Computed values

Ca2Co3O8 [P-1], (01-1) surface, ending in O over O and CaCo / r²SCAN+U / outer atoms move out from slab middle (O): -0.10 Å
FeCaO₂Cl [No. 12], (201̄) facet, top layer OCl, then Fe / r²SCAN+U / outer atoms move out from slab middle (Cl): -0.03 Å / outer atoms move out from slab middle (O): 0.09 Å
Sn₇Ti₃O₂₀ [No. 65], (010) facet, top layer 5 O, then Ti₃Sn₇O₁₀ / r²SCAN / outer atoms move out from slab middle (O): 0.02 Å
InPd₃Ba₃ [No. 63], (100) facet, top layer InPd3Ba3, then InPd3Ba3 / r²SCAN / outer atoms move out from slab middle (In): -0.20 Å / outer atoms move out from slab middle (Pd): -0.28 Å
α-Mg₃N₂, (201) facet, top layer a half-occupied layer of Mg, then Mg (out of Mg₂N), N, MgN (out of Mg₂N), a half-occupied layer of Mg and Mg / r²SCAN / outer atoms move out from slab middle (Mg): -0.26 Å
cation-ordered rock-salt NbLi₃O₄, (310) facet, top layer LiO (out of NbLi3O4), then a half-occupied layer of Li4O4, Li2NbO3 (out of NbLi3O4) and Li2NbO3 / r²SCAN / outer atoms move out from slab middle (O): 0.00 Å / outer atoms move out from slab middle (Li): -0.23 Å
n = 2 Ruddlesden–Popper Hf₂Ba₃S₇, (001) facet, top layer S, then Ba / r²SCAN+rVV10 / outer atoms move out from slab middle (S): 0.01 Å
WTi [No. 11], (100) facet, top layer Ti, then W, Ti and W / r²SCAN / outer atoms move out from slab middle (Ti): -0.09 Å
InP3 [R-3m], (10-11) surface, ending in In over P / r²SCAN / outer atoms move out from slab middle (In): -0.39 Å
corundum-type Ti₂O₃ [No. 167], (011̄2) facet, top layer O, then Ti / r²SCAN / outer atoms move out from slab middle (O): -0.03 Å
C₂H₃CuN₄S [No. 14], (101) facet, top layer H (out of NH), then H (out of NH), C (out of CHS), HS (out of CHS), N (out of NH), CuCN, N, N (out of NH) and NH / r²SCAN+rVV10 / outer atoms move out from slab middle (H): 0.09 Å
Ni₃Gd [No. 166], (011̄2) facet, top layer 3 Ni, then Gd / r²SCAN / outer atoms move out from slab middle (Ni): -0.19 Å
Fe₂O₃H₃Cl [No. 12], (110) facet, top layer a half-occupied layer of Fe, then H / r²SCAN+U / outer atoms move out from slab middle (Fe): -0.46 Å
ZnAg₇F₁₂ [No. 148], (112̄0) facet, top layer F, then Ag / r²SCAN / outer atoms move out from slab middle (F): 0.04 Å
AlOs [No. 221], (100) facet, top layer a half-occupied layer of Al, then Os / r²SCAN / outer atoms move out from slab middle (Al): -0.34 Å
cubic AlPt₃, (110) facet, top layer a half-occupied layer of PtAl, then 2 Pt / r²SCAN / outer atoms move out from slab middle (Al): -0.34 Å / outer atoms move out from slab middle (Pt): -0.50 Å
InCu₂Tm₂ [No. 127], (201) facet, top layer Cu, then Tm / r²SCAN / outer atoms move out from slab middle (Cu): -0.21 Å
HfV2Ga4 [I4/mmm], (101) surface, ending in 2 Ga over V / r²SCAN / outer atoms move out from slab middle (Ga): 0.02 Å
Sn₂P₂S₆ [No. 14], (011) facet, top layer SnS, then 2 S / r²SCAN / outer atoms move out from slab middle (Sn): -0.54 Å / outer atoms move out from slab middle (S): -0.01 Å
Ni₂SrF₆ [No. 162], (101̄0) facet, top layer a half-occupied layer of SrF₂, then Ni / r²SCAN+U / outer atoms move out from slab middle (F): -0.03 Å / outer atoms move out from slab middle (Sr): -0.40 Å
Ga₂InCl₇ [No. 33], (010) facet, top layer Cl, then a half-occupied layer of Cl and Cl / r²SCAN+rVV10 / outer atoms move out from slab middle (Cl): -0.04 Å
TbMo6S8 [R-3], (11-20) surface, ending in half a plane of S over half a plane of S and Mo / r²SCAN / outer atoms move out from slab middle (S): 0.07 Å
Tb₅S₇ [No. 12], (101) facet, top layer S, then S, S and Tb / r²SCAN / outer atoms move out from slab middle (S): -0.26 Å
MgTi₂P₃O₁₂ [No. 167], (112̄6) facet, top layer O, then O and 4 O / r²SCAN / outer atoms move out from slab middle (O): -0.49 Å